Calculations on a P atom (in a molecule with no bond to the surface; bonded to 3 O and C) of intact adsorbed BuPO3H2 on hydroxylated α-Al2O3(0001) surface with 15.3 bridging OH groups per nm² (0.73 nm⁻² coverage) with r2SCAN ΔSCF on r2SCAN+rVV10 geometries (remark: not checked against measurements) yield a core-level P 2p3/2 binding-energy shift (relative to P bonded to 3 O and C in gaseous BuPO3H2) of -1.70 eV, an initial-state part of the P 2p3/2 shift (relative to P bonded to 3 O and C in gaseous BuPO3H2) of -0.68 eV and a final-state (screening) part of the P 2p3/2 shift (relative to P bonded to 3 O and C in gaseous BuPO3H2) of -1.02 eV. With PBEsol ΔSCF on r2SCAN+rVV10 geometries, we obtain for a Ti atom (bonded to 4 I, and to 2 Si and 2 Ti of the surface) of intact adsorbed TiI4 on bare TiSi2 (001) substrate (C54 phase) (0.64 nm⁻² coverage) (remark: not checked against measurements; the thin slab distorts; the surface is metastable, as it has a lower form; partly dissociated, with a bond stretched by over 18%; less sure for a transition metal in a compound) a core-level Ti 2p3/2 binding-energy shift (relative to Ti bonded to 4 I in gaseous titanium tetraiodide, after adding the adsorbate-free surface's work function) of -4.71 eV. Calculations on wurtzite BeO with Mg on 4.17% of the cation sites (stress-free, one quasi-random Be46Mg2O48 cell, uniform polarization reversal through the layered hexagonal structure) with PBEsol (remark: the same calculation in r2SCAN+rVV10 missed its lab check; real films switch at far lower fields) yield an intrinsic Ec from the steepest slope of the path (forward) of 47.2 MV/cm and an Ec,int from the path's maximum slope, backward direction of 47.0 MV/cm. Calculations on a wurtzite Al0.67Sc0.33N(0001) thin-film capacitor with its top and bottom Mo(110) electrodes shorted together (8 cation planes thick, ordered alloy with zigzag chains of the rarer cation, bcc Mo strained to fit the film, abrupt single-domain model, polarized from bottom to top, with one N moved from the film's outermost layer into the electrode at the top interface, one per 83 Å², neutral cell) with PBEsol with a finer k-mesh on r2SCAN+rVV10 geometries (remark: not checked against measurements) yield an energy to transfer that N atom into the electrode of 1.51 eV.